Calculated properties

ionizing electron–AsH2(CF3) collision in the gas phase that yields the AsH2 cation, a neutral CF3 fragment and 2 free electrons
functional: CCSD(T)//ωB97X-D3(BJ)
remark: not checked against measurements
0 K thermochemical threshold energy: 12.04 eV

isolated Cu adatom on Ni(111) under 1.5% biaxial compressive strain
functional: transition-state theory on r2SCAN+rVV10 with RPBE's prefactor
remark: not checked against measurements; only a scale, as the barrier is under 3 kT
hopping rate per path in the easiest direction at 25 °C: 9.2e+10 s⁻¹
hopping rate per path in the easiest direction at 100 °C: 1.7e+11 s⁻¹
hopping rate per path in the easiest direction at 250 °C: 3.2e+11 s⁻¹
hopping rate per path in the easiest direction at 400 °C: 4.7e+11 s⁻¹

gas-phase dissociative ionization e⁻ + 1-C4H8 → allyl⁺ + CH3 + 2 e⁻, parent molecule: 1-butene, allyl: allyl radical
functional: CCSD(T)//ωB97X-D3(BJ)
0 K thermochemical threshold energy: 11.25 eV

YAl3 (space group P63/mmc), Cl substitutional on Al
functional: RPBE
remark: not checked against measurements
defect formation energy relative to the lowest-energy Cl site at the Al-rich limit where a native defect becomes spontaneous: 0.21 eV
defect formation energy relative to the lowest-energy Cl site at the Y-rich limit where a native defect becomes spontaneous: 0.00 eV
ΔEf relative to the most stable Cl site (midpoint chemical potentials): 0.00 eV

O adatom on Rh(211) precovered with 7.5 O atoms per nm², surface cell area 1.07 nm²
functional: optB88-vdW//rev-vdW-DF2
remark: the same calculation in rev-vdW-DF2 missed its lab check on clean surfaces
formation energy referenced to gas-phase H2O and H2: 1.07 eV
change in adsorption energy relative to the clean surface (positive = weaker binding): 1.04 eV

aqueous-phase Ge–O bond scission in the GeO2 cluster model Ge(OH)3-OGe(OH)3 by HO2⁻ without O–O cleavage in the anion, microsolvated by 3 extra waters, 1 mol/L etchant, associative route
functional: ωB97M-V/SMD//B3LYP-D4
remark: this method missed its lab check
activation free energy at 25 °C (largest rise from the reactants or any earlier minimum): 46.1 kJ/mol
decadic logarithm of the Eyring–Polanyi rate per bond in s⁻¹ at 25 °C with etchant at 1 mol dm⁻³: 4.7

amorphous indium gallium oxide with In:Ga = 3:1
functional: G₀W₀@r2SCAN
remark: a learned potential made the glass; larger cells give narrower gaps
calculated band gap including tail states: 2.54 eV

MoSi2 (space group I4/mmm), C11b structure, under a constant hydrostatic pressure of 4 GPa, in tension along [001], other stresses relaxed, stress and strain counted from the hydrostatic state
functional: DFT (r2SCAN)
frequency of the softest non-translational phonon mode in a small supercell under 10% tensile strain (negative values denote imaginary modes): -0.18 THz

alpha-quartz silicon dioxide, Ce substitutional on Si
functional: DD-RSH-CAM
remark: a further charge may be stable; not checked against measurements
minimum stable charge state: -3 e

amorphous Ta2O5 with 4.7 OH per nm², (dimethylamino)trimethylsilane adsorbed, 1.27 nm² cell
functional: r2SCAN+rVV10
remark: one patch of a glass that a learned potential made; the slab has a lower form
minimum interatomic distance between N of the adsorbed molecule and Ta of the substrate surface: 2.60 Å
maximum Si-N bond elongation upon adsorption: 5 %
adsorbate net charge from Bader analysis: 0.09 e

Σ = 17 [001] symmetrical tilt boundary on the (410) plane of b.c.c. W
functional: DFT (r2SCAN)
remark: this method missed its lab check
specific grain boundary energy: 2.733 J/m^2
BFV (boundary free volume per unit area): 0.30 Å

Al substituting for Sn in free-standing monolayer 1T-SnS2
functional: rev-vdW-DF2
remark: a carrier spreads over the cell; its spin or shape changed in this method; a lower bound, as the guest's own compounds aren't counted; not checked against measurements
defect formation energy in the neutral charge state, Sn-rich limit, bulk fcc Al as the Al reservoir: -0.36 eV
defect formation energy in the neutral charge state, S-rich limit, bulk fcc Al as the Al reservoir: -1.47 eV

O loss from RuO(acac)* to give Ru(acac)* and O* on Ru(10-15), acac: acetylacetonate
functional: r2SCAN+rVV10//rev-vdW-DF2
remark: this method puts whole depositions too far uphill
reaction energy for separately adsorbed reactants and products: -0.45 eV

amorphous InGaZnO4 (cooled at 270 K/ps), Zn atom (with a share of the trapped electrons; neighbours O at 1.84 and 1.98 Å; nearest metal Ga at 2.45 Å; 1.33 Å from the defect) at an O vacancy (charge 0; the missing O was bonded to 1 In, 1 Ga and 1 Zn; nearest metals Zn at 1.3 Å, Ga at 2.0 Å, In at 2.4 Å, Ga at 3.2 Å and Ga at 3.5 Å)
functional: LAK on r2SCAN geometries
remark: such values missed their lab check; a learned potential made the glass
⁶⁷Zn quadrupole coupling C_Q (eQV_zz/h): 47.5 MHz
EFG asymmetry parameter η: 0.61

gas-phase ion-pair dissociation e⁻ + Hf(GeH3)Cl3 → Hf(GeH3)Cl2⁺ + Cl⁻ + e⁻
functional: B2GP-PLYP-D3(BJ)//ωB97X-D3(BJ)
remark: not checked against measurements
0 K thermochemical threshold energy: 9.26 eV

clean (111)A surface of GaAs with 2×2 reconstruction, reaction CBr4(g) → CBr3* + Br* (dissociative adsorption; CBr3 goes to the As atom and Br to the Ga atom) at two bonded surface atoms (bare Ga and bare As), 1.66 nm² surface cell
functional: rev-vdW-DF2//r2SCAN+rVV10
remark: not checked against measurements; other bonds change too
reaction energy relative to the separated reactants: -1.40 eV